Calculated properties

crystal & space group & system & theory & elastic Debye temperature [K] & measured \\
\hline
Sr$_2$Se$_3$ & P-1 & - & r2SCAN & 209.5 & - \\
LiSnNO & Pmmn & using the LiTiNO cell parameters & PBEsol & 667.7 & - \\
ordered Hf$_{0.5}$Zr$_{0.5}$TiMnRu & P-4m2 & - & PBEsol & 397.3 & - \\
CdHg2ZnS4 & P3m1 & - & r2SCAN & 197.9 & - \\
La2Se2HF & P-6m2 & - & r2SCAN & 337.4 & - \\
KH2OCl & Pmma & - & PBEsol & 246.2 & - \\
RaMgPH & P3m1 & - & PBEsol & 266.0 & - \\
CdZn$_6$Se$_7$ & R3m & - & PBEsol & 255.8 & - \\
HfAu$_4$Zn & C2/m & - & r2SCAN & 205.2 & - \\
Ni$_4$Ag$_3$In$_3$ & P2/m & - & r2SCAN & 243.3 & - \\
Ni$_2$CuSn & P4/mmm & - & r2SCAN & 372.0 & - \\
cassiterite (SnO$_2$) & - & - & rigid-ion Morse (force field) & 592.5 & Debye temperature = 570 K \\
SiGe$_5$ & P2$_1$/m & - & GFN1-xTB (tight binding) & 321.6 & - \\
ScIrCoSi & F-43m & - & PBEsol & 377.3 & - \\
ordered Mg$_{0.25}$Zn$_{0.75}$Se$_{0.25}$Te$_{0.75}$ & R3m & - & PBEsol & 223.1 & - \\
Ru4SiGe & Pmn21 & - & PBEsol & 450.8 & - \\
Nb$_2$Al & I4/mmm & using the Nb$_2$In cell parameters & r2SCAN & 349.7 & - \\
In$_4$NP$_2$As & Pmm2 & - & PET-MAD-S 1.6 (machine-learned potential) & 290.7 & - \\
NbIr$_2$Co & Ama2 & - & PBEsol & 447.2 & - \\
Cu$_3$VSSe$_3$ & R3m & - & PBEsol & 265.7 & - \\
InGe$_2$Te$_3$ & Immm & - & PBEsol & 226.2 & - \\
Ge2Si11C & Imm2 & - & PET-OMat-S (machine-learned potential) & 563.4 & - \\
Nb$_5$Sn & Cmmm & - & HSE06 & 326.9 & - \\
SrGeS$_2$ & P4/mmm & - & LDA & 347.6 & - \\
YScTl2Se4 & P2/m & - & HSE06 & 218.8 & - \\
Pb3Ge2O7 & R-3c & - & PBEsol & 157.9 & - \\
Cu$_5$Fe & Cmmm & - & r2SCAN & 369.6 & - \\
ZnTiN2 & P3m1 & - & PBEsol & 493.8 & - \\
YSb$_2$O$_4$Cl & P4/mmm & - & r2SCAN & 376.2 & - \\
Ga$_2$Te$_3$ & Imm2 & - & r2SCAN & 184.6 & Ga2Te3 (zinc-blende, F-43m): Debye temperature = 245 K (polycrystal, from elastic constants, sound velocities) \\
La3Cu & Pnma & - & PET-OMat-S (machine-learned potential) & 135.8 & - \\
Cs2MgSnTe4 & I-42m & - & PBEsol & 131.3 & - \\